DFT results

We ran r2SCAN on Ga2 Mn5 Si1(116) surface (I4/mmm, no. 139) and found that its workfunction is 4.43 eV. We ran PBEsol on As1 Co2 Ge1(10-1) surface (P2_1/c, no. 14) (spin-restricted) and found that its workfunction is 4.95 eV. When Ge1 Hf1(110) surface (Pnma, no. 62) is calculated with r2SCAN, the workfunction is 3.74 eV. When Hg2 In5 Te2(210) surface (Cmce, no. 64) is calculated with r2SCAN+rVV10, the workfunction is 3.99 eV. We ran r2SCAN on Er1 Ni2 P2(116) surface (I4/mmm, no. 139) (spin-restricted) and found that its workfunction is 3.94 eV. When Ge3 Te4(0001) surface (R-3m, no. 166) is calculated with r2SCAN+rVV10, the workfunction is 4.92 eV. When Pt1 Y3(021) surface (Pnma, no. 62) is calculated with r2SCAN, the workfunction is 3.22 eV. We ran r2SCAN on C1 Sb1 Zr2(10-10) surface (P6_3/mmc, no. 194) and found that its workfunction is 4.15 eV. When the (12-33) surface of Nb4W2Mo3 (P-3m1) is calculated with r2SCAN, the workfunction is 3.90 eV. When Ir1 O6 Sc3(0001) surface (R-3, no. 148) is calculated with r2SCAN, the workfunction is 5.12 eV. When C4 Nb4 Ta1(201) surface (C2/m, no. 12) is calculated with r2SCAN+rVV10, the workfunction is 3.57 eV. When L10 iron platinum(201) surface is calculated with r2SCAN, the workfunction is 4.55 eV.